DFT results

Crystal; Space group; Case; Theory; Remark; Minimum anti-site pair energy [eV]
orthorhombic Sc2TiO5; Cmc21; elements: metals; HSE06; -; -0.31
monoclinic CuSi2P3; Cc; -; r2SCAN; -; 1.47
rhombohedral CsPd2Te3; R-3m; elements: metals; r²SCAN+rVV10; -; 2.55
tetragonal NdCoSi; P4/nmm; elements: metals; r2SCAN; -; 3.21
Ag2HgSiSe2S2; C2; -; r2SCAN; -; 0.15
Ag2GaBSe4; I-4; -; HSE06; -; 0.50
orthorhombic Ba2BeSb2; Ibam; elements: metals; r²SCAN+rVV10; another defect is cheaper; 3.70
tetragonal Cu2BeSnS4; I-4; elements: metals; HSE06; -; 0.57
orthorhombic Cu5MnSe4; Imma; elements: metals; r2SCAN; -; 0.10
Co2TiSi; P4/mmm; -; r2SCAN; -; -1.01
khatyrkite (copper dialuminide); -; elements: metals; r2SCAN; -; 1.19
Sc3CoSb2; Pnma; -; r2SCAN; another defect is cheaper; 2.82